Computed values

formula  space group  system  functional  remark  result
YMg4In  F-43m, cubic  -  LDA  -  electronic DOS in a window of about ±0.2 eV centered on the Fermi energy 0.643 states/eV per atom
BiGaS2Te  Imm2, orthorhombic  -  PET-MAD-S 1.6 (machine-learned potential)  -  average volume per atom 33.6 Å³ per atom
Sc2AlN3  P-3m1, trigonal  -  GLLB-SC  -  conduction-band effective mass 0.39 m₀
MoSSe  -  sheet, +1.5% biaxial strain in its plane  PBEsol  doubtful  electron affinity χ 4.00 eV
GaTaSe4  P2/m, monoclinic  -  PBE+D3(BJ)  -  formation energy per atom -0.54 eV atom⁻¹
ordered GaSe0.5S0.5  -  ultrathin sheet, in-plane strain: +3%, biaxial  HSE06@PBE  doubtful  electron affinity χ 3.79 eV
L12 TiCo3  Pm-3m  -  PW91  -  electronic DOS in a window of about ±0.2 eV centered on the Fermi energy 1.307 states/eV per atom; maximum spin magnetic moment on a single atom 0.000 μB
Ti3IrSi4  Pm  -1.6% biaxial strain in the (001) plane  r2SCAN  -  electronic DOS in a window of about ±0.2 eV centered on the Fermi energy 0.520 states/eV per atom; strain energy 6.019 meV/atom; average in-plane stress (σxx + σyy)/2 (tensile > 0) -3.978 GPa
PtNiSi  Amm2, orthorhombic  -  r2SCAN  doubtful: it includes the strain energy of another functional's geometry  formation energy per atom -0.59 eV atom⁻¹
Ba2CuO2Cl  R-3m  +1% biaxial strain in the (0001) plane  PBEsol  -  min. optical phonon freq. at Γ (imag. as negative) 45.83 cm⁻¹; average high-frequency dielectric constant 3.767; polarization-averaged long-wavelength refractive index 1.941; optical anisotropy Δn (ne − no) -0.092
ordered SrHf0.5Ti0.5O3  Amm2, orthorhombic  -  LDA  -  formation energy per atom -3.67 eV atom⁻¹
MgCo2O3  Imm2, orthorhombic  -  SevenNet-0 (machine-learned potential)  not the ground state  average volume per atom 12.3 Å³ per atom
ZnSiCl6  P3, trigonal  -  r2SCAN  -  energy relative to the R-3 ordering 7.084 meV/atom
ordered PdPtSe0.5S0.5Te  P3m1, trigonal  -  PET-OMat-S (machine-learned potential)  without LO-TO splitting  highest phonon wavenumber at q = 0 (without LO–TO splitting) 171 cm⁻¹
Rb2MnSe2  Ibam, orthorhombic  (100) biaxial strain, ε = +2.4%  PBEsol  -  net spin moment 1.00 μB/atom
β-NiAl  -  -  PET-OMat-S (machine-learned potential)  -  polycrystalline P-wave velocity 6.571 km/s; speed of sound (shear waves, polycrystal) 3.523 km/s; elastic Debye temperature θD 511.4 K